{"formula": "gaseous MnCl3", "case": "name: manganese trichloride", "xc": "binary-encounter-Bethe (BEB) theory on Hartree-Fock orbitals with an ωB97M-V threshold", "remark": "not checked against measurements; its ionization threshold is unsure; Hartree-Fock's electronic state may differ from DFT's", "electron-impact TICS at 100 eV [Å²]": 11.3, "electron-impact TICS at 200 eV [Å²]": 9.03, "electron-impact TICS at 500 eV [Å²]": 5.38, "electron-impact TICS at 1000 eV [Å²]": 3.29}
{"formula": "loss of one H atom from adsorbed HCN to the surface, forming CN* and H*, on Al-terminated CuAl2(001) (θ phase)", "xc": "r²SCAN+rVV10//rev-vdW-DF2", "remark": "the same calculation in rev-vdW-DF2 missed its lab check; the surface itself rearranges", "forward activation barrier from the adsorbed reactant [eV]": 0.78, "transition-state energy relative to the gas-phase reactant [eV]": -0.94}
{"formula": "tetragonal polymorph of HfO2 (P42/nmc) with tin replacing 6.25% of the host cations", "case": "on a (111) polar-phase template at -2% epitaxial strain, in its own energetically favored orientation, one Hf30Sn2O64 quasirandom configuration", "xc": "r²SCAN+rVV10", "remark": "the tetragonal cell is distorted, and is tetragonal only on average", "volume/cation [Å3]": 33.94, "average biaxial film stress σf (compressive negative) [GPa]": 2.5}
{"formula": "OH-terminated amorphous Al2O3 (7.2 OH nm⁻²)", "case": "Mo(CO)6 adsorbed on a full inhibitor layer of butyltrihydroxysilane (bound by Si(nBu)(OH)3 + OH* → SiC4H11O3* + H2O; 3.6 per nm²), less one molecule per cell,, 1.11 nm² slab cell, gas phase at 10 Pa", "xc": "transition-state theory on HSE06-D3(BJ)//r²SCAN+rVV10", "remark": "not checked against measurements; one patch of a glass that a learned potential made; the reference layer relaxed to a lower form; the slab has a lower form; with estimated vibrations", "log₁₀ of the equilibrium fractional surface coverage of the undissociated molecule at 250 °C, reactions excluded": -5.9}
{"formula": "reaction [Fe(H2O)6]²⁺ + C3H4N2 ⇌ [Fe(C3H4N2)(H2O)5]²⁺ + H2O in aqueous solution", "case": "ligand, in any protonation state: imidazole", "xc": "ωB97M-V/C-PCM//B3LYP-D4 with no outer waters", "remark": "the same calculation in ωB97M-V/SMD missed its lab check", "log K for binding at 25 °C": 4.6}
{"formula": "otherwise clean 2×1-reconstructed Si0.25Ge0.75(001)", "case": "reaction H* + H* → H2(g) (recombinative desorption) at neighbouring atoms of two dimers in one row (Si-H and Si-H), 2.51 nm² slab cell", "xc": "RPBE//r²SCAN+rVV10", "remark": "not checked against measurements; one random arrangement of the alloy", "energy of reaction to the separated products [eV]": 1.36, "energy change of reaction up to the adsorbed products [eV]": 1.39, "desorption energy of the gas-phase product [eV]": -0.02}
{"formula": "adsorbed SiH2Cl2 on an unsupported WSe2 monolayer", "case": "associative (non-dissociative) adsorption at 0.66 nm⁻²", "xc": "r²SCAN+rVV10", "E_def,surf [eV]": 0.00, "deformation energy of the adsorbate [eV]": 0.00, "interaction energy of the deformed adsorbate and surface [eV]": -0.32, "change in nonlocal dispersion energy on adsorption [eV]": -0.24, "ΔZPE_ads [eV]": 0.01, "highest-frequency harmonic mode of the adsorbate [cm-1]": 2276}
{"formula": "surface step CH3N(CH2)CH3* + O* → CH3N(CH)CH3* + OH* on the (110) face of tungsten", "xc": "RPBE//rev-vdW-DF2", "remark": "not checked against measurements", "reaction energy for separately adsorbed reactants and products [eV]": 0.82}
{"formula": "β-Si3N4", "sg": "P63/m", "case": "interstitial As, charge +2, 1 unpaired electron, no free-carrier scattering, 1e20 defects/cm³, averaged over directions", "xc": "HSE06 (partly with r²SCAN force constants) + T-matrix and Boltzmann transport", "remark": "the same calculation in r2SCAN missed its lab check on dopants that give free carriers; the defect's scattering is probably a little low; leaves out scattering by the defect's spin or reorientation; this method makes the pure crystal's conductivity far too high; rough, as an atom is too loosely held to be harmonic", "κ_lat(200 K) [W/m-K]": 169, "κ_lat(400 K) [W/m-K]": 92.3, "κ_lat(600 K) [W/m-K]": 62.5}
{"formula": "AA-stacked bilayer 1T-PtSe2", "case": "stacking listed bottom to top, anions in uppercase", "xc": "HSE06 on r²SCAN+rVV10 geometries", "remark": "not checked against measurements", "vacuum-aligned VBM (upper-side vacuum as zero, at 0.21 of the Γ-to-K path) [eV]": -5.502, "contribution of layer 1 from the bottom to the valence band maximum [%]": 50, "contribution of layer 2 from the bottom to the valence band maximum [%]": 50, "lowest conduction-band energy referred to the vacuum above (at 0.50 of the way from the zone centre to M) [eV]": -4.429, "fraction of the CBM state localized on layer 1 from the bottom [%]": 50, "fraction of the CBM state localized on layer 2 from the bottom [%]": 50}
{"formula": "cleavage of free CF3COOH⁺ into CF2C(O)OH and F with the charge retained on the F fragment", "case": "parent molecule: trifluoroacetic acid", "xc": "ωB97M-V//ωB97X-D3(BJ)", "remark": "not checked against measurements", "dissociation energy at 0 K [eV]": 11.05}
{"formula": "amorphous oxide with a metal composition of In:Ga:Zn = 2:2:1", "case": "In atom (bonded to 6 O; 2.64 Å from the defect) at interstitial H (charge -1; as H on metal; nearest metals Ga at 1.5 Å, Ga at 2.5 Å, In at 2.6 Å, In at 3.0 Å and In at 3.1 Å)", "xc": "HSE06 on r²SCAN geometries", "remark": "such values missed their lab check, which had only other elements; a learned potential made the glass; usually not the lowest form at this charge; includes a lasting rearrangement of the glass; the sign means little, as η is near 1", "¹¹⁵In NMR quadrupolar coupling parameter C_Q [MHz]": -164}
{"formula": "Cp adsorbed on Hf/N-terminated HfN(100)", "xc": "rev-vdW-DF2", "remark": "the program warned about an electronic state", "d_min(C–Hf), adsorbate C to surface Hf [Å]": 2.76, "maximum C-C bond length within the adsorbate [Å]": 1.43}
{"formula": "atomic H adsorbed on bare tetragonal SrTiO3(001), TiO2-ended", "case": "0.83/nm² coverage", "xc": "RPBE-D3//r²SCAN+rVV10", "remark": "not checked against measurements; a self-trapped state could be lower; the gap nearly closes, so it's sensitive to the cell and method; the real surface's reconstruction is left out", "binding energy to the surface (negative if bound) [eV]": -2.75, "adsorption energy relative to ½ H2 [eV]": -0.46}
{"formula": "amorphous In-Ga-Zn oxide (In:Ga:Zn = 1:1:4)", "case": "Zn atom (bonded to 4 O; 3.77 Å from the defect) at an O vacancy holding two H (charge 0; as two H on metals; the missing O was bonded to 2 Ga and 1 Zn; nearest metals Zn at 1.9 Å, Ga at 1.9 Å, Ga at 2.1 Å, Ga at 3.0 Å and Ga at 3.1 Å)", "xc": "r²SCAN", "remark": "such values missed their lab check; a learned potential made the glass; includes a lasting rearrangement of the glass", "⁶⁷Zn NMR quadrupolar coupling parameter C_Q [MHz]": 26.2, "electric field gradient asymmetry parameter": 0.18}
{"formula": "gas-phase dissociative electron attachment e⁻ + nPrSH → CH2CH2SH⁻ (as loosely held pieces) + CH3", "case": "parent molecule: 1-propanethiol", "xc": "r²SCAN-D4//ωB97X-D3(BJ)", "remark": "not checked against measurements", "thermochemical threshold at 0 K [eV]": 1.57}
{"formula": "wurtzite-structure GaN with an overall cation-site Sc fraction of 33.3% and the dopants filling adjacent cation layers along c in turn", "case": "relaxed lattice, Ga32Sc16N48 simulation cell", "xc": "PBEsol", "remark": "not checked against measurements", "open-circuit longitudinal sound velocity along the c axis [km/s]": 7.45}
{"formula": "Si(001)–Si3N4 interface", "case": "Si atom (bonded to 1 H at 1.48 Å and 3 Si at 2.31 to 2.33 Å; bonded to the added H; 5.4 Å into the Si from the interface) at a Si vacancy with added 2 H (charge 0; 4.3 Å into the Si from the interface) in a stack", "xc": "r²SCAN ΔSCF on HSE06 geometries", "remark": "atoms' shifts narrowly missed their lab check; one small model of the interface; the frozen core made Si's shifts 12% too large in test molecules", "BE(Si 2p) − mean BE(Si 2p inside defect-free Si) [eV]": -0.14}
{"formula": "SiHI* → SiH* + I* step on the Si-terminated PtSi(011) slab (axes b < a < c)", "xc": "harmonic transition-state theory on RPBE//rev-vdW-DF2", "log10 of the forward rate coefficient in s⁻¹ at 200 °C": 10.5, "log10 of the forward rate coefficient in s⁻¹ at 300 °C": 10.9, "log10 of the forward rate coefficient in s⁻¹ at 400 °C": 11.2, "log10 of the backward rate constant in site⁻¹ s⁻¹ at 300 °C and unit coverages": 7.4}
{"formula": "interstitial H near the interface of SiO2 on Si0.5Ge0.5(001) strained to Si", "case": "2.1 Å into the Si0.5Ge0.5 from interface 1, bonded to 2 Si at charge +1, bonded to 1 Si at charge -1, Fermi level at the VBM of Si0.5Ge0.5, against H2 molecules", "xc": "HSE06", "remark": "one site in one model; not checked against measurements", "ΔEf, charge state +1 [eV]": 0.98}
{"formula": "amorphous HfO2 with 6.7 OH per nm²", "case": "reaction O-[C4H12NSi]* + HfI4 → O-HfI3* + [C4H12NSi]I at a full inhibitor layer of bis(dimethylamino)dimethylsilane (bound by SiMe2(NMe2)2 + H* → SiC4H12N* + C2H7N; 1.7 per nm²), less one molecule per cell,, 1.19 nm² cell, gas at 10 Pa", "xc": "transition-state theory on rev-vdW-DF2//r²SCAN+rVV10", "remark": "not checked against measurements; one patch of a glass that a learned potential made; with estimated vibrations", "common logarithm of the forward reaction rate coefficient (per second, from the adsorbed state) at 250 °C": -0.5}
{"formula": "sphalerite-type Ga0.75Sc0.25N with Lu occupying 8.33% of the cation sublattice", "case": "fully relaxed, single Ga32Sc12Lu4N48 SQS", "xc": "HSE06 on r²SCAN+rVV10 geometries", "remark": "this method missed its lab check", "computed band gap Eg (counting any defect levels) [eV]": 3.53}
{"formula": "gas-phase dissociative ionization e⁻ + InEtCl → InEt + Cl⁺ + 2 e⁻", "xc": "CCSD(T)//ωB97X-D3(BJ)", "remark": "not checked against measurements", "thermochemical threshold at 0 K [eV]": 15.71}
{"formula": "three-coordinated Si defect (2 × N, 1 × O neighbors) near the interface of Si(001) with Si2N2O", "case": "3.4 Å into the amorphous Si2N2O from interface 2, total charge 0, reaction: Si• + H2 → Si-H + H", "xc": "HSE06", "remark": "one path at one site in one model; the released atom ends up bonded, not free; an end point may not be fully relaxed; not checked against measurements", "ΔEIS vs. DB⁰ + H2(g) [eV]": 0.40, "apparent reaction barrier measured from the isolated neutral dangling bond and gaseous H2 [eV]": 1.18, "E(separated products) − E(separated reactants) [eV]": 0.84}
{"formula": "α-quartz silica", "case": "complex formed by an aluminum-for-silicon substitution and a missing oxygen atom, charge 0, spin 1/2, about C1 symmetry, nucleus: Al with 3 O at 1.67 to 1.69 Å, part of the defect, 3.09 Å from the atom with the most spin", "xc": "PBEsol on HSE06 geometries", "remark": "this charge is never the stable one", "aluminum-27 nuclear quadrupole coupling eQV_zz/h [MHz]": 25.3, "spin density integrated over the atom's Voronoi cell [electrons]": 0.158}
{"formula": "gas-phase dissociative electron attachment e⁻ + TiF(NMe2) → Ti(NMe2)⁻ + F", "xc": "B2GP-PLYP-D3(BJ)//ωB97X-D3(BJ)", "remark": "not checked against measurements", "thermochemical threshold at 0 K [eV]": 5.88}
{"formula": "vacuum-separated ZrO2 (011) slab containing 8 cation planes and constructed from the non-centrosymmetric orthorhombic structure (space group Pca2_1)", "case": "polar axis c, with 1 × (O added as a peroxide) on each face per 38 Å² cell, faces named by its polarization as cut", "xc": "one-shot HSE06 on r²SCAN+rVV10 orbitals and geometries", "remark": "not checked against measurements; the film left that phase as it relaxed, and what it became depends on the search", "surface excess energy per unit area relative to the parent crystal and gaseous O2 at 0 K, averaged over both sides [J m⁻²]": 1.291, "energy with respect to the bulk monoclinic (P21/c) phase and isolated O2 at 0 K [meV per cation]": 443.5}
{"formula": "[Ga(C6H5O7)(H2O)3] in aqueous solution", "case": "octahedral, singlet, ligand bound by 1 alcohol O and 2 carboxyl O, protonated at carboxyl O; ligand, in any protonation state: citrate", "xc": "ωB97M-V/SMD//B3LYP-D4 with 12 explicit outer waters", "sum of IAO charges on the outer-shell water molecules [e]": 0.15}
{"formula": "amorphous gallium zinc oxide with an atomic Ga:Zn ratio of 1:5", "case": "O atom (neighbours Ga at 1.88 Å (which has 4 O), Ga at 1.89 Å (4 O), Zn at 2.06 Å (3 O), Zn at 2.31 Å (4 O); 3.66 Å from the defect) at an O vacancy holding one H (charge 0; as H on metal; the missing O was bonded to 1 Ga and 3 Zn; nearest metals Ga at 1.6 Å, Zn at 2.0 Å, Zn at 2.1 Å, Zn at 2.8 Å and Ga at 3.2 Å)", "xc": "HSE06 on r²SCAN geometries", "remark": "a learned potential made the glass; this form is never the stable one in HSE06", "s-orbital spin population in the atom's PAW sphere [electrons]": 0.005, "α minus β p-electron population in the atom's PAW sphere [electrons]": 0.027}
{"formula": "Σ13 (001) twist grain boundary in fcc Rh", "xc": "PBEsol", "remark": "the same calculation in r2SCAN missed its lab check", "EGB [J m⁻²]": 1.332}
{"formula": "Ca-doped m-Hf0.5Zr0.5O2 (P21/c), 3.12 cat% Ca, with 1.56% compensating O vacancies", "case": "on a (001) polar-phase template at +2% epitaxial strain, in its own energetically favored orientation, one Zr16Hf15CaO63 quasirandom configuration", "xc": "PBEsol", "remark": "not checked against measurements", "smallest pseudocubic lattice constant [Å]": 5.140, "middle pseudocubic lattice parameter [Å]": 5.142, "longest pseudocubic axis [Å]": 5.350}
{"formula": "4H-SiC", "sg": "P63mc", "case": "Se on C's site, 4H polytype, hexagonal (h) C site, neutral, 1e20 defects/cm³", "xc": "PBEsol (partly with r²SCAN force constants) + T-matrix and Boltzmann transport", "remark": "the same calculation in r2SCAN missed its lab check; from a small supercell, whose images affect the defect strongly", "mean phonon-defect scattering rate τ⁻¹ at 2 THz from the mass perturbation VM alone [ns⁻¹]": 0.56, "mean phonon-defect scattering rate τ⁻¹ at 3 THz from the mass perturbation VM alone [ns⁻¹]": 3.7, "mean phonon-defect scattering rate τ⁻¹ at 4 THz from the mass perturbation VM alone [ns⁻¹]": 19, "mean phonon-defect scattering rate τ⁻¹ at 6 THz from the mass perturbation VM alone [ns⁻¹]": 270, "mean phonon-defect scattering rate τ⁻¹ at 8 THz from the mass perturbation VM alone [ns⁻¹]": 85, "mean phonon-defect scattering rate τ⁻¹ at 12 THz from the mass perturbation VM alone [ns⁻¹]": 69}